Formula; Space group; System; measured; Theory; Remark; Result
trigonal ZrPCl; P3m1, trigonal; under +2.4% of biaxial strain in the (0001) plane; -; r²SCAN+D3(BJ)-ATM; -; "theoretical largest gap near EF 2.141 eV; theoretical E_gap (HOMO-LUMO) 2.141 eV"
cubic Rb4TiSe4; P-43m, cubic; neutral V_Ti, 36-atom cell, from the pure elements; -; DFT (PBE); doubtful: it includes the strain energy of another functional's geometry; E_f 6.68 eV
tetragonal YScN2; P4/nmm, tetragonal; (100) surface, 6.7 Å film; -; DFT (r2SCAN); -; "mean nearest-neighbor separation 2.161 Å; geometric slab thickness excluding atomic radii 4.989 Å; separation of the closest pair of atoms 2.113 Å"
FePtPdNi; Pmmm; -; -; DFT (PBEsol); -; enthalpy of formation -0.12 eV/atom
orthorhombic Ag3Cu3In2; Pmm2, orthorhombic; -; -; WC; -; DOS near EF (about ±0.4 eV) 0.270 states/eV per atom
ordered Bi2S0.5Se2.5; -; Ga_Bi (site 2 of 4) in a sheet, 1 in 8; -; DFT (PBEsol); -; valence band maximum below the vacuum level 5.89 eV
cubic strontium disilicide; -; (001) surface, 8.1 Å film; -; DFT (r2SCAN); -; surface formation energy 0.93 J/m²
tetragonal Fe2CoNi; P4/mmm, tetragonal; (110) surface, 4.1 Å film; -; DFT (PBEsol); doubtful: the cells may differ in a second way, such as a distortion that only some of them made, so their differences needn't come from the stated change; "mean nearest-neighbor separation 2.343 Å; geometric slab thickness excluding atomic radii 2.190 Å; separation of the closest pair of atoms 2.333 Å"
AuNi3Sn4; P2/m; -; -; PET-OMat-S (machine-learned potential); -; enthalpy of formation -0.23 eV/atom
orthorhombic TaNbAsP; Imm2, orthorhombic; (010) surface, 6.8 Å film; -; DFT (PBEsol); -; surface formation energy 2.70 J/m²
zinc-blende CdTe; F-43m; -; band gap 1.47 eV (zinc blende, 298 K); DFT (PBEsol); -; theoretical direct gap Eg,dir 0.648 eV
Fe2PtNi9; P-3m1; -; -; EAM (force field); -; cell volume per atom 11.1 Å^3/atom
trigonal ordered Mg0.75Zn0.25O; P3m1, trigonal; (11-20) surface, 6.6 Å film; -; HSE06@PBE; -; theoretical electronic band gap 4.04 eV
ScIn3Te4; I-42m; (100) surface, 4.1 Å film; -; DFT (LDA); -; "mean nearest-neighbor separation 2.903 Å; geometric slab thickness excluding atomic radii 2.835 Å; separation of the closest pair of atoms 2.758 Å"
tetragonal Sr2RuNbO6; I4/m, tetragonal; (100) surface, 8.4 Å film; -; DFT (PBEsol); -; net magnetic moment μ 0.10 μ_B/atom
monoclinic GeSi4C4Sn; Cm, monoclinic; P_Si (site 1 of 4), 1 in 12; -; optB86b-vdW; doubtful: it includes the strain energy of another functional's geometry; substitutional energy 1.45 eV